Within LDA, LaCo2Pt2Si (space group Cmmm, no. 65) is found to have an electronic DOS in a window of about ±0.4 eV centered on the Fermi energy of 0.975 states/eV per atom, a degree of spin polarisation around E_F of -46.03 % and a largest atomic spin magnetic moment of 0.843 Bohr magnetons.
Ca4La (space group R-3m, no. 166) was studied in PBEsol, where its electronic DOS in a window of about ±0.4 eV centered on the Fermi energy equals 1.361 states/eV per atom.
Within PBEsol, Sb substituting for Ta in Ta2N (space group P-31m) (1 in 18) is found to have an electronic DOS in a window of about ±0.4 eV centered on the Fermi energy of 0.394 states/eV per atom.
A neutral Cu vacancy (7-fold site) in Y2Cu2GeSn (space group P3m1) (24-atom cell) was studied in PBEsol, where its electronic DOS in a window of about ±0.4 eV centered on the Fermi energy equals 0.304 states/eV per atom.
An In_Sb center in ScHfSb (space group P4/nmm, no. 129) (1 of 8 replaced) was studied in HSE06, where its electronic DOS in a window of about ±0.4 eV centered on the Fermi energy equals 0.551 states/eV per atom.
Mo5Sb4 (space group I4/m, no. 87) was studied in HSE06, where its electronic DOS in a window of about ±0.4 eV centered on the Fermi energy equals 0.424 states/eV per atom.
A Hf_V⁰ center in Hf2VN3 (space group P-3m1, no. 164) (24-atom simulation cell) was studied in r2SCAN (remark: doubtful), where its electronic DOS in a window of about ±0.4 eV centered on the Fermi energy equals 0.394 states/eV per atom.
NiCoRuSi2 (space group Pmma, no. 51) was studied in mBEEF, where its electronic DOS in a window of about ±0.4 eV centered on the Fermi energy equals 0.439 states/eV per atom.
Within r2SCAN+D3(BJ)-ATM, a V_Ru⁰ center in Ru2RhAl3 (space group P-3m1, no. 164) (36-atom simulation cell) is found to have an electronic DOS in a window of about ±0.4 eV centered on the Fermi energy of 0.441 states/eV per atom.
A Ti_Ca center (next to 12 Al, 3 Ba and 1 Ca) in ordered Ba0.25Ca0.75Al2 (space group P3m1, no. 156) (1 of 9 replaced) was studied in r2SCAN (remark: doubtful: the run may have ended in a false, metastable or unconverged electronic or spin state), where its electronic DOS in a window of about ±0.4 eV centered on the Fermi energy equals 0.487 states/eV per atom, its M_tot per cell equals 0.029 Bohr magnetons and its largest atomic spin magnetic moment equals 0.022 Bohr magnetons.
Within LDA, a neutral Al vacancy (site 4 of 4) in Rh2Ni5Al7 (space group P2/m) (28-atom cell) is found to have an electronic DOS in a window of about ±0.4 eV centered on the Fermi energy of 0.454 states/eV per atom.
A Hf_Sc center in rock-salt scandium mononitride (Hf doping level: 12.5%) was studied in LAK, where its electronic DOS in a window of about ±0.4 eV centered on the Fermi energy equals 0.103 states/eV per atom.
Sc4PdNi2Zn (space group R-3m, no. 166) was studied in PBEsol, where its electronic DOS in a window of about ±0.4 eV centered on the Fermi energy equals 0.747 states/eV per atom.
Within r2SCAN, Hf3Zr2TaN6 (space group P3m1, no. 156) is found to have an electronic DOS in a window of about ±0.4 eV centered on the Fermi energy of 0.270 states/eV per atom.
Within LDA, a Fe_Nb⁰ center (12-fold site) in Nb5Fe4Si4 (space group I4/m, no. 87) (26-atom simulation cell) is found to have an electronic DOS in a window of about ±0.4 eV centered on the Fermi energy of 0.971 states/eV per atom, a degree of spin polarisation around E_F of 1.27 %, a M_tot per cell of 1.021 Bohr magnetons and a largest atomic spin magnetic moment of 1.326 Bohr magnetons.
Within BLYP, a N_i⁰ center in Sc4ZrCu (space group P4/mmm, no. 123) (24-atom simulation cell) is found to have an electronic DOS in a window of about ±0.4 eV centered on the Fermi energy of 1.273 states/eV per atom.